Relaxed structures from a DFT study of B on Al's site at the Al core of the perfect 60° dislocation in AlAs (F-43m)

They can include metastable forms and reference structures, such as a clean host or a free molecule. Learned potentials proposed many of the starting structures, and made any amorphous part.

The defect in the dipole's cell (Al287As288B), relaxed in r2SCAN:
576
Lattice="18.933 -19.7561 -0.9002 22.6942 19.7561 0.4501 0 0 16.0645" pbc="T T T"
As 24.824 -0.436 -0.27
As 23.024 -3.71 -0.017
Al 18.343 -2.9 -0.013
Al 25.331 -2.87 -0.014
Al 23.193 -6.174 0.122
As 16.093 -3.749 0.07
As 30.353 -3.43 0.149
As 20.662 -16.866 0.215
Al 23.025 -16.002 0.224
Al 25.549 -12.763 0.249
As 25.566 -10.272 0.248
As 20.887 -6.994 0.151
As 27.967 -6.925 0.178
Al 16.274 -6.19 0.219
Al 30.305 -5.999 0.238
Al 16.138 -16.051 0.271
As 16.293 -13.596 0.331
As 23.179 -13.518 0.265
Al 18.596 -12.747 0.264
As 18.637 -10.291 0.259
Al 20.934 -9.449 0.288
Al 27.928 -9.445 0.262
Al 14.11 -9.489 0.41
As 14.018 -7.063 0.402
Al 11.626 -3.01 0.426
Al 32.896 -2.765 0.45
As 11.118 -0.631 0.352
As 11.813 -10.302 0.527
Al 9.464 -6.375 0.628
As 40.475 -0.434 0.616
Al 35.97 0.435 0.649
As 7.142 -7.058 0.735
As 33.576 -0.366 0.712
As 9.451 -3.992 0.756
As 36.524 2.854 0.788
Al 5.164 -2.836 0.889
Al 34.5 7.043 0.909
Al 32.192 3.948 0.957
As 32.179 6.348 1.011
As 5.74 -0.42 1.083
Al 8.181 0.342 1.082
Al 1.218 0.453 1.057
As 8.85 2.761 1.131
As 29.928 3.116 1.072
Al 29.851 10.286 1.113
Al 11.355 3.461 1.244
As 11.326 6.01 1.226
Al 27.583 7.081 1.179
As 13.667 9.453 1.238
As 27.548 9.504 1.204
As 25.329 6.183 1.299
Al 13.658 6.93 1.294
As 20.682 9.446 1.329
Al 16.016 10.274 1.307
Al 22.99 10.29 1.3
As 23.047 12.749 1.332
As 16.087 12.762 1.311
Al 25.354 13.611 1.29
As 16.25 2.837 1.421
Al 25.457 3.736 1.36
As 18.41 6.15 1.365
Al 20.72 6.982 1.357
Al 18.447 13.567 1.352
As 18.654 16.033 1.414
As 25.536 16.066 1.373
Al 21.032 16.886 1.42
As 14.415 -0.529 1.521
As 23.216 2.849 1.458
Al 18.558 3.682 1.452
Al 16.661 0.383 1.625
As 21.355 -0.456 1.712
As 28.266 -0.37 1.728
Al 23.616 0.409 1.7
As 19.533 -3.773 2.021
As 26.616 -3.662 2.037
Al 21.793 -2.898 1.965
Al 30.254 0.919 2.01
As 24.402 -6.98 2.143
Al 14.917 -2.916 2.058
Al 28.961 -2.769 2.09
Al 19.55 -16.032 2.231
As 17.427 -7.013 2.228
Al 19.733 -6.25 2.189
Al 26.728 -6.142 2.165
As 17.219 -16.898 2.269
As 19.725 -13.572 2.266
Al 22.024 -12.679 2.288
As 29.115 -10.326 2.271
Al 17.572 -9.454 2.305
Al 24.364 -9.451 2.263
As 31.48 -6.892 2.272
Al 15.21 -12.735 2.357
As 15.27 -10.298 2.407
Al 12.867 -6.265 2.423
Al 33.863 -6.14 2.414
As 12.739 -3.848 2.416
As 21.969 -10.181 2.451
Al 10.644 -9.535 2.548
As 34.032 -3.657 2.465
Al 36.469 -2.867 2.527
As 10.607 -7.132 2.611
As 37.026 -0.441 2.646
Al 39.401 0.426 2.632
Al 6.053 -6.212 2.766
Al 8.447 -3.103 2.802
Al 32.658 0.697 2.76
Al 35.526 3.787 2.816
As 6.132 -3.777 2.874
As 33.233 3.066 2.937
As 35.608 6.215 2.897
Al 31.034 7.108 3.039
As 9.012 -0.73 3.106
As 2.294 -0.407 3.059
Al 4.674 0.45 3.088
As 5.238 2.882 3.113
Al 7.674 3.631 3.138
Al 28.773 3.901 3.108
As 31.006 9.516 3.1
As 7.783 6.124 3.154
As 28.741 6.311 3.169
Al 10.156 6.901 3.218
Al 12.502 10.33 3.228
Al 26.415 10.317 3.228
As 12.662 2.73 3.283
As 14.883 6.126 3.322
Al 24.175 7.008 3.311
As 17.191 9.444 3.322
As 24.129 9.459 3.3
Al 19.522 10.269 3.338
As 26.443 12.755 3.282
Al 21.923 13.58 3.35
Al 13.131 0.264 3.429
As 26.605 2.893 3.37
Al 14.99 3.637 3.392
As 21.891 6.156 3.368
Al 17.214 6.964 3.362
As 19.592 12.737 3.357
As 22.13 16.04 3.418
Al 24.469 16.918 3.396
As 19.768 2.852 3.482
Al 22.047 3.698 3.453
As 17.887 -0.458 3.675
As 24.811 -0.464 3.747
Al 20.152 0.403 3.681
Al 27.036 0.475 3.691
As 22.994 -3.768 3.998
Al 18.34 -2.895 3.984
Al 25.308 -2.906 4.002
Al 23.157 -6.25 4.138
As 16.092 -3.751 4.084
As 20.664 -16.872 4.229
Al 23.035 -16.034 4.224
As 23.203 -13.566 4.246
As 25.615 -10.28 4.23
B 20.936 -9.457 4.226
As 20.899 -7.279 4.177
As 27.972 -6.923 4.193
Al 16.271 -6.193 4.235
As 30.355 -3.428 4.164
Al 16.157 -16.022 4.288
As 16.339 -13.555 4.346
Al 25.561 -12.772 4.256
Al 18.654 -12.679 4.278
As 18.9 -10.189 4.267
Al 27.957 -9.444 4.263
Al 30.309 -5.996 4.253
Al 14.092 -9.489 4.407
As 14.013 -7.062 4.414
Al 11.624 -3.01 4.443
As 11.117 -0.63 4.37
As 11.8 -10.302 4.534
Al 32.899 -2.761 4.465
Al 9.463 -6.376 4.644
As 40.476 -0.436 4.63
As 33.582 -0.362 4.727
Al 35.977 0.445 4.665
As 7.142 -7.059 4.752
As 9.45 -3.992 4.773
As 36.541 2.868 4.803
Al 5.164 -2.836 4.907
Al 34.497 7.043 4.921
Al 32.191 3.949 4.971
As 32.177 6.348 5.025
As 5.741 -0.42 5.101
Al 8.183 0.341 5.1
Al 1.218 0.448 5.072
As 8.852 2.759 5.149
As 29.928 3.116 5.088
Al 29.85 10.285 5.128
As 11.328 6.009 5.243
Al 27.583 7.081 5.194
As 27.547 9.504 5.22
Al 11.357 3.46 5.261
As 25.329 6.183 5.314
Al 13.66 6.93 5.31
As 20.682 9.446 5.345
As 13.668 9.452 5.255
Al 16.016 10.273 5.324
Al 22.99 10.29 5.316
As 23.047 12.749 5.349
As 16.087 12.762 5.327
Al 25.354 13.611 5.307
As 16.251 2.834 5.437
Al 25.457 3.736 5.374
As 18.411 6.149 5.381
Al 20.72 6.981 5.373
Al 18.448 13.567 5.368
As 18.654 16.033 5.43
As 25.536 16.065 5.39
Al 21.032 16.885 5.435
As 14.415 -0.53 5.537
As 23.217 2.849 5.473
Al 18.559 3.681 5.467
Al 16.662 0.379 5.638
As 21.356 -0.456 5.727
As 28.266 -0.369 5.743
Al 23.618 0.409 5.714
As 21.969 -10.178 6.009
As 19.534 -3.775 5.994
Al 21.795 -2.898 5.973
Al 30.256 0.919 6.021
Al 19.73 -6.249 6.131
As 26.616 -3.661 6.051
Al 14.917 -2.917 6.071
Al 28.96 -2.768 6.102
Al 19.55 -16.03 6.241
Al 22.023 -12.676 6.204
Al 24.363 -9.45 6.178
As 17.427 -7.016 6.242
As 24.402 -6.978 6.159
Al 26.728 -6.141 6.178
As 17.22 -16.897 6.283
As 19.725 -13.57 6.279
As 29.115 -10.326 6.287
Al 17.575 -9.456 6.255
As 31.48 -6.892 6.288
Al 15.21 -12.734 6.361
As 15.27 -10.298 6.376
Al 12.867 -6.266 6.438
Al 33.863 -6.14 6.43
As 12.739 -3.848 6.432
As 34.032 -3.657 6.48
Al 36.469 -2.866 6.541
Al 10.644 -9.534 6.561
As 10.607 -7.132 6.626
Al 39.401 0.427 6.645
As 37.026 -0.44 6.661
Al 6.053 -6.212 6.783
Al 8.446 -3.103 6.819
Al 32.659 0.697 6.774
Al 35.527 3.788 6.829
As 6.132 -3.777 6.892
As 35.608 6.215 6.907
As 33.233 3.066 6.951
As 9.012 -0.731 7.124
As 2.294 -0.407 7.075
Al 4.674 0.45 7.108
As 5.238 2.882 7.131
Al 28.779 3.909 7.123
Al 31.037 7.11 7.054
As 31.006 9.518 7.115
Al 7.674 3.631 7.153
As 7.782 6.124 7.171
As 28.743 6.317 7.184
Al 10.156 6.901 7.233
Al 12.502 10.33 7.246
Al 26.415 10.317 7.244
As 12.662 2.729 7.3
As 14.883 6.125 7.339
Al 24.175 7.008 7.327
As 17.191 9.444 7.339
As 24.129 9.46 7.317
As 26.443 12.755 7.299
Al 13.131 0.263 7.445
As 26.611 2.906 7.385
Al 14.991 3.636 7.408
As 21.892 6.156 7.384
Al 17.214 6.964 7.378
Al 19.522 10.269 7.354
As 19.592 12.737 7.373
Al 21.923 13.58 7.366
As 22.13 16.04 7.434
Al 24.469 16.918 7.413
As 19.768 2.851 7.497
Al 22.048 3.698 7.468
As 17.891 -0.466 7.686
Al 20.154 0.403 7.696
Al 27.048 0.493 7.707
As 24.824 -0.436 7.763
As 23.024 -3.708 8.015
Al 18.343 -2.908 7.984
Al 25.331 -2.869 8.018
As 16.093 -3.753 8.097
As 20.662 -16.865 8.242
Al 23.026 -16.001 8.224
As 23.178 -13.516 8.227
As 25.567 -10.271 8.211
Al 20.934 -9.449 8.169
As 20.886 -6.991 8.182
As 27.967 -6.923 8.208
Al 23.193 -6.172 8.152
As 30.353 -3.429 8.179
Al 16.138 -16.051 8.305
Al 25.548 -12.762 8.263
Al 18.597 -12.746 8.295
As 18.639 -10.29 8.295
Al 27.928 -9.444 8.263
Al 16.271 -6.194 8.251
Al 30.305 -5.998 8.269
As 16.293 -13.596 8.361
Al 14.107 -9.491 8.403
As 14.015 -7.065 8.426
As 11.118 -0.631 8.387
As 11.81 -10.302 8.54
Al 11.625 -3.01 8.459
Al 32.896 -2.764 8.48
As 40.475 -0.434 8.645
Al 9.464 -6.375 8.66
As 33.577 -0.366 8.742
Al 35.97 0.435 8.681
As 7.142 -7.057 8.769
As 9.451 -3.992 8.79
As 36.524 2.855 8.819
Al 5.164 -2.836 8.925
Al 34.5 7.043 8.934
Al 32.193 3.949 8.986
As 32.179 6.349 9.04
As 5.741 -0.42 9.119
Al 8.183 0.341 9.117
Al 1.218 0.453 9.087
As 29.93 3.119 9.103
Al 29.851 10.287 9.144
As 8.85 2.76 9.166
Al 27.585 7.084 9.21
As 27.548 9.506 9.236
Al 11.355 3.46 9.277
As 11.326 6.01 9.26
As 25.331 6.189 9.331
Al 13.659 6.929 9.327
As 13.667 9.452 9.272
Al 16.016 10.273 9.34
Al 22.99 10.29 9.333
As 16.087 12.762 9.343
Al 25.354 13.611 9.323
Al 25.461 3.743 9.391
As 18.411 6.15 9.398
Al 20.721 6.982 9.389
As 20.682 9.446 9.362
As 23.047 12.75 9.365
Al 18.448 13.567 9.384
As 18.654 16.034 9.445
As 25.536 16.066 9.407
As 16.252 2.833 9.452
As 23.219 2.858 9.49
Al 18.559 3.681 9.483
Al 21.032 16.887 9.45
As 14.416 -0.53 9.553
As 21.361 -0.441 9.744
Al 16.664 0.377 9.651
Al 23.623 0.421 9.731
As 28.269 -0.366 9.759
As 19.522 -3.718 10.031
Al 21.8 -2.879 9.993
Al 30.257 0.921 10.037
As 26.621 -3.655 10.068
Al 14.92 -2.917 10.086
Al 28.964 -2.765 10.12
As 22.094 -10.26 10.216
Al 24.425 -9.455 10.236
As 24.402 -6.976 10.175
Al 19.708 -6.172 10.182
Al 26.727 -6.137 10.195
As 17.219 -16.902 10.3
Al 19.55 -16.032 10.26
As 19.726 -13.572 10.297
Al 22.05 -12.726 10.263
As 29.099 -10.323 10.293
Al 17.499 -9.46 10.308
As 17.427 -7.013 10.26
As 31.477 -6.892 10.304
Al 15.197 -12.742 10.383
As 15.214 -10.304 10.414
Al 33.861 -6.141 10.446
As 12.742 -3.85 10.447
Al 12.869 -6.268 10.452
As 34.03 -3.658 10.496
Al 10.649 -9.535 10.571
As 10.609 -7.133 10.641
Al 36.468 -2.869 10.558
As 37.025 -0.443 10.678
Al 39.401 0.423 10.663
Al 6.054 -6.21 10.8
Al 8.448 -3.103 10.836
Al 32.658 0.696 10.79
Al 35.522 3.783 10.847
As 6.133 -3.775 10.91
As 35.596 6.21 10.925
As 33.228 3.064 10.968
As 9.014 -0.73 11.142
As 2.292 -0.403 11.09
Al 4.67 0.463 11.117
As 5.228 2.901 11.135
Al 28.78 3.909 11.139
Al 31.038 7.11 11.069
As 31.01 9.517 11.129
Al 7.667 3.638 11.166
As 7.773 6.131 11.18
As 28.745 6.318 11.2
Al 10.149 6.905 11.246
As 12.661 2.73 11.316
Al 24.176 7.011 11.344
As 24.131 9.462 11.334
Al 12.491 10.33 11.257
Al 26.418 10.319 11.262
As 26.444 12.757 11.316
As 26.612 2.908 11.401
Al 14.991 3.635 11.424
As 14.881 6.125 11.355
As 21.893 6.16 11.401
Al 17.213 6.964 11.394
As 17.189 9.444 11.356
Al 19.521 10.269 11.371
As 19.592 12.737 11.389
Al 21.923 13.581 11.382
As 22.129 16.041 11.449
Al 24.468 16.921 11.428
Al 13.131 0.264 11.461
As 19.769 2.858 11.514
Al 22.049 3.703 11.485
As 17.887 -0.444 11.71
Al 20.155 0.411 11.714
Al 27.05 0.495 11.723
As 24.826 -0.433 11.779
As 23.025 -3.706 12.031
Al 18.334 -2.876 12.018
Al 25.333 -2.866 12.034
As 16.093 -3.747 12.116
As 20.887 -6.991 12.198
As 27.969 -6.921 12.225
Al 23.194 -6.169 12.169
As 30.355 -3.428 12.196
As 20.662 -16.869 12.261
Al 16.137 -16.053 12.321
Al 23.032 -16.022 12.256
As 23.194 -13.551 12.278
Al 25.556 -12.768 12.288
Al 18.595 -12.749 12.312
As 18.64 -10.29 12.31
As 25.605 -10.275 12.262
Al 20.943 -9.453 12.261
Al 27.949 -9.444 12.294
Al 16.27 -6.19 12.267
Al 30.306 -5.996 12.285
As 16.292 -13.598 12.379
Al 14.077 -9.489 12.438
As 14.013 -7.062 12.446
As 11.12 -0.632 12.406
Al 11.628 -3.012 12.475
Al 32.896 -2.764 12.497
As 11.79 -10.304 12.565
Al 9.467 -6.378 12.676
As 40.475 -0.437 12.663
Al 35.97 0.434 12.697
As 7.145 -7.059 12.784
As 9.454 -3.994 12.805
As 33.576 -0.366 12.759
As 36.523 2.853 12.836
Al 5.163 -2.827 12.939
Al 32.19 3.948 13.004
Al 34.494 7.041 12.954
As 5.736 -0.406 13.133
Al 8.18 0.346 13.132
Al 1.217 0.451 13.104
As 29.928 3.117 13.12
As 32.174 6.347 13.058
As 8.844 2.766 13.181
Al 27.586 7.084 13.227
Al 29.858 10.285 13.161
Al 11.352 3.463 13.293
As 11.319 6.013 13.275
As 25.332 6.189 13.347
Al 13.654 6.93 13.342
As 13.656 9.453 13.287
As 27.553 9.506 13.253
Al 22.991 10.292 13.349
Al 25.354 13.614 13.339
Al 25.461 3.743 13.407
As 18.411 6.151 13.414
Al 20.721 6.983 13.406
As 20.682 9.447 13.378
Al 16.009 10.273 13.356
As 16.084 12.761 13.359
As 23.048 12.751 13.381
Al 18.446 13.566 13.4
As 25.536 16.069 13.423
As 16.251 2.837 13.471
As 23.22 2.859 13.506
Al 18.559 3.683 13.501
As 18.653 16.032 13.462
Al 21.031 16.885 13.467
As 14.416 -0.528 13.57
Al 16.662 0.382 13.677
Al 23.623 0.421 13.747
As 21.361 -0.44 13.761
As 28.268 -0.367 13.776
Al 21.801 -2.879 14.011
As 19.523 -3.717 14.051
As 26.621 -3.656 14.085
Al 14.92 -2.914 14.106
Al 28.964 -2.766 14.137
Al 30.255 0.921 14.057
As 24.401 -6.977 14.191
Al 19.708 -6.172 14.199
Al 26.727 -6.138 14.212
As 17.219 -16.903 14.316
Al 19.55 -16.032 14.277
As 19.725 -13.572 14.314
Al 22.05 -12.727 14.295
As 22.094 -10.261 14.309
As 29.098 -10.323 14.329
Al 17.498 -9.46 14.322
Al 24.425 -9.456 14.269
As 17.427 -7.012 14.274
As 31.477 -6.892 14.321
Al 15.197 -12.742 14.4
As 15.214 -10.304 14.433
Al 12.87 -6.268 14.473
Al 33.86 -6.141 14.463
As 12.743 -3.85 14.466
As 34.03 -3.658 14.513
Al 10.652 -9.535 14.603
Al 36.468 -2.869 14.575
As 10.61 -7.133 14.661
As 37.024 -0.444 14.695
Al 39.4 0.422 14.68
Al 6.054 -6.21 14.813
Al 8.448 -3.103 14.849
Al 32.657 0.696 14.808
As 6.133 -3.774 14.921
Al 35.521 3.783 14.863
As 35.596 6.21 14.943
As 33.228 3.064 14.985
As 2.293 -0.404 15.108
Al 4.67 0.463 15.143
Al 31.038 7.11 15.089
As 9.012 -0.729 15.154
As 5.228 2.9 15.173
Al 7.667 3.637 15.189
Al 28.779 3.908 15.157
As 7.773 6.131 15.208
As 28.745 6.317 15.218
As 31.012 9.517 15.152
As 12.66 2.731 15.331
Al 10.149 6.904 15.268
As 24.131 9.461 15.349
Al 12.491 10.329 15.281
Al 26.417 10.318 15.276
As 26.444 12.756 15.331
As 26.611 2.906 15.418
Al 14.989 3.639 15.44
As 14.881 6.127 15.37
As 21.892 6.158 15.417
Al 17.212 6.965 15.41
Al 24.176 7.009 15.36
As 17.189 9.444 15.37
Al 19.521 10.269 15.386
As 19.592 12.737 15.405
Al 21.923 13.581 15.399
Al 24.468 16.921 15.445
Al 13.131 0.265 15.478
As 19.768 2.854 15.531
Al 22.047 3.699 15.502
As 22.129 16.041 15.466
As 17.889 -0.46 15.732
Al 20.153 0.405 15.732
Al 27.048 0.492 15.739
